First-principles data

monoclinic hafnium(IV) oxide, F_i–Ba_Hf center, charge 0, spin 1/2, about C1 symmetry, nucleus: O with 3 Hf at 2.06 to 2.18 Å and 1 Ba at 2.52 Å, 4.79 Å from the atom with the most spin
functional: PBEsol on HSE06 geometries
remark: a lower, rearranged state exists
isotropic ¹⁷O HFCC: -4.41 MHz
uniaxial hyperfine constant b of the oxygen-17 nucleus (A∥ = a + 2b): -4.17 MHz
nuclear quadrupole coupling constant of ¹⁷O: 0.46 MHz
Voronoi atomic spin population ρ: 0.027 electrons

3R-moly disulfide (R3m, no. 160), vanadium on the Mo site
functional: r2SCAN+rVV10 with HSE06 band edges + a hydrogenic model with r2SCAN's band mass
remark: less sure for a partly filled d or f shell; this method missed its lab check
(0/1-) thermodynamic transition level above the valence band edge: 0.08 eV
(0/1-) thermodynamic transition level below the conduction band edge: 1.34 eV

hydroxylated anatase TiO2(001) at a terminal OH coverage of 4.7 nm⁻², C atom (in C8H25N4Ti; bonded to 3 H and N; one of 8 alike) of reacted Ti(NMe2)4 (turned into C8H25N4Ti (with H from the slab, on O)), coverage = 0.78/nm2
functional: r2SCAN on r2SCAN+rVV10 geometries
remark: the real surface's full reconstruction is left out; other products may be lower
ground-state Bader charge of C: 0.33 e
C Bader charge (core-hole state, incl. hole charge): -0.75 e
Bader electron gain ΔN of the adsorbate in response to core ionization (overestimates the transferred charge): 0.08
initial-state C 1s CLS range over like atoms (max − min): 0.68 eV

free-standing (001) slab of antipolar orthorhombic (Pbca) ZrO2 with 6 cation layers, indexed with a = 10.1 Å, b = 5.3 Å, c = 5.1 Å, 2 × (O → NH) per 53 Å² on each surface
functional: r2SCAN on r2SCAN+rVV10 geometries
remark: not checked against measurements
surface formation energy (mean of both faces, relative to the crystal and free NH3 and H2O at 0 K): 2.48 J m⁻²
E − E_ref (ref.: bulk monoclinic P21/c with isolated NH3 and H2O at 0 K): 723.6 meV per cation
parent-crystal ΔE vs. bulk monoclinic (P21/c): 39.8 meV per cation

Si(100)-(2×1) surface with all dimers doubly occupied by H (one per dimer atom), recoil ejection of H from the surface, PKA: outermost H, H-Si bonds to the surface: 1, recoil energy 4.711 eV at polar angle 50° from the outward normal, random unblocked azimuth, 1.18 nm² cell, 0 K, single MD trajectory
functional: r2SCAN molecular dynamics
restoring force on the hydrogen atom at t = 3.23 fs: 2.39 eV/Å
restoring force on the hydrogen atom at t = 8.68 fs: 0.42 eV/Å
restoring force on the hydrogen atom at t = 17.24 fs: 0.10 eV/Å
restoring force on the hydrogen atom at t = 28.52 fs: 0.04 eV/Å
restoring force on the hydrogen atom at t = 41.24 fs: 0.02 eV/Å
restoring force on the hydrogen atom at t = 55.23 fs: 0.01 eV/Å

tantalum heminitride (Ta2N) (P-31m, no. 162), In_Ta defect
functional: r²SCAN
Bader charge on In: 0.39 e
local magnetic moment on In: 0 μ_B
relaxation volume ΔV_rel: 4.2 Å^3
d_min(In-N): 2.33 Å
d_min(In-Ta): 2.92 Å

hafnium zirconate (HfZrO4) (P21, no. 4), Sr_Zr defect, atomically ordered alloy
functional: HSE06
minimum Sr–O interatomic distance in charge state +2: 2.37 Å
off-center displacement of Sr (charge state +2): 0.55 Å
minimum Sr–O interatomic distance in charge state 0: 2.32 Å
off-center displacement of Sr (charge state 0): 0.06 Å
minimum Sr–O interatomic distance in charge state -2: 2.26 Å
off-center displacement of Sr (charge state -2): 0.09 Å

α-cristobalite SiO2(101) with 4.9 single silanols per nm², band of the Si-O stretch of O bonded to Mg and Si (one mode per cell) at the reacting site after the step O-SiMe3* + MgCp2 → O-Mg(C5H5)* + Si(C5H5)Me3 (earlier: SiMe3(NMe2) binds at O-H and loses NMe2 as HNMe2), 1.6 nm² cell
functional: PBEsol
remark: not checked against measurements; the product may have lower forms
out-of-plane IR intensity per cell: 150 km/mol